* AgAuIn4 in No. 125, 1/1 superlattice: r²SCAN volume 22 Å³ per atom
* TaAs in No. 62: PBEsol energy of formation -0.5 eV per atom